* NbV3W2 (Cmmm, orthorhombic): r²SCAN unscreened plasma frequency 6.40 eV, root-mean-square Fermi velocity 4.42 ×10⁵ m/s, bulk resistivity × electron mean free path 5.89 ×10⁻¹⁶ Ω m², min. plasma freq. 6.00 eV, ωp,max 7.02 eV, product of bulk resistivity and mean free path (ρ0λ) along the optimal axis 5.10 ×10⁻¹⁶ Ω m²
* zinc telluride (Cmcm, orthorhombic): r2SCAN+rVV10 unscreened plasma frequency 3.86 eV, root-mean-square Fermi velocity 7.23 ×10⁵ m/s, bulk resistivity × electron mean free path 25.0 ×10⁻¹⁶ Ω m², min. plasma freq. 2.65 eV, ωp,max 4.37 eV, product of bulk resistivity and mean free path (ρ0λ) along the optimal axis 18.9 ×10⁻¹⁶ Ω m²
* MnFeIrSi (F-43m, cubic): r²SCAN unscreened plasma frequency 3.42 eV, root-mean-square Fermi velocity 3.62 ×10⁵ m/s, bulk resistivity × electron mean free path 16.0 ×10⁻¹⁶ Ω m²
* FeRh2Ir5 (I4/mmm, tetragonal): r²SCAN unscreened plasma frequency 4.22 eV, root-mean-square Fermi velocity 3.32 ×10⁵ m/s, bulk resistivity × electron mean free path 10.2 ×10⁻¹⁶ Ω m², min. plasma freq. 3.90 eV, ωp,max 4.37 eV, product of bulk resistivity and mean free path (ρ0λ) along the optimal axis 9.88 ×10⁻¹⁶ Ω m²
* LiTh2Si2 (P4/mbm): r²SCAN unscreened plasma frequency 2.75 eV, root-mean-square Fermi velocity 5.76 ×10⁵ m/s, bulk resistivity × electron mean free path 37.9 ×10⁻¹⁶ Ω m², min. plasma freq. 1.93 eV, ωp,max 3.91 eV, product of bulk resistivity and mean free path (ρ0λ) along the optimal axis 18.5 ×10⁻¹⁶ Ω m²
* ZrNiZn (P-62m, hexagonal): r²SCAN unscreened plasma frequency 3.77 eV, root-mean-square Fermi velocity 3.60 ×10⁵ m/s, bulk resistivity × electron mean free path 13.1 ×10⁻¹⁶ Ω m², min. plasma freq. 3.22 eV, ωp,max 4.68 eV, product of bulk resistivity and mean free path (ρ0λ) along the optimal axis 8.96 ×10⁻¹⁶ Ω m²
* Np2O2Br5 (C2/m, monoclinic): r2SCAN+U unscreened plasma frequency 1.21 eV, root-mean-square Fermi velocity 3.00 ×10⁵ m/s, bulk resistivity × electron mean free path 103 ×10⁻¹⁶ Ω m², min. plasma freq. 0.36 eV, ωp,max 1.80 eV, product of bulk resistivity and mean free path (ρ0λ) along the optimal axis 49.3 ×10⁻¹⁶ Ω m²
* TiNb2Rh (P4mm, tetragonal): r²SCAN unscreened plasma frequency 4.70 eV, root-mean-square Fermi velocity 4.61 ×10⁵ m/s, bulk resistivity × electron mean free path 11.6 ×10⁻¹⁶ Ω m², min. plasma freq. 3.80 eV, ωp,max 5.09 eV, product of bulk resistivity and mean free path (ρ0λ) along the optimal axis 10.1 ×10⁻¹⁶ Ω m²